First-principles data

Within LC-ωPBE-D3(BJ)/SMD//B3LYP-D4, the reaction [Al(OH)3–OSi(OH)3]⁻(aq) + HCl(aq) (Al–O cleavage, Al silicate cluster model) (via initial addition of the incoming ligand to the metal, 1 M etchant as a preformed complex, 3 added explicit waters) (remark: this method missed its lab check; the change with temperature is unreliable; the metal has fewer neighbors than in many solids, so may react far more easily than its film; the metal may hold too few waters; ωB97M-V's barriers on metals are below measured ones; forms with a further bridge, which can be much lower, were left out) is found to have a log10 of the Eyring rate per bond in s⁻¹ (80 °C, 1 mol/L of preassociated etchant) of 5.7.
Within ωB97M-V/C-PCM//B3LYP-D4, Si–H bond cleavage in the silicon cluster model SiH(SiH3)F-H by OH⁻ in aqueous solution (3 additional explicit H₂O, etchant at 1 mol L⁻¹, associative reaction path) (remark: this method missed its lab check; the change with temperature is unreliable; another path, with a much lower barrier, may be taken instead; rough, as its top isn't a saddle) is found to have a log10 of the Eyring rate per bond in s⁻¹ (80 °C, 1 mol/L of etchant) of 6.2.
the aqueous cleavage of the Si-O bond of SiF2-O in the ring SiF2O(SiH2O) (a cluster model of strained SiO2) by F⁻ (3 further explicit waters, etchant at 1 mol/L, associative path) was studied in DLPNO-CCSD(T)/CBS//B3LYP-D4 plus ωB97M-V/SMD solvation (remark: this method missed its lab check; the change with temperature is unreliable; rough, as its top isn't a saddle), where its log10 of the Eyring rate per bond in s⁻¹ (80 °C, 1 mol/L of etchant) equals 6.0.
the aqueous cleavage of the Ge-O bond of Ge(OH)3-OSiH3 (a cluster model of SiGe's oxide) by F⁻ (no further explicit waters, etchant at 1 mol/L, associative path) was studied in ωB97M-V/C-PCM//B3LYP-D4 (remark: this method missed its lab check; the change with temperature is unreliable; with so few waters the barrier may be far off), where its log10 of the Eyring rate per bond in s⁻¹ (80 °C, 1 mol/L of etchant) equals 2.3.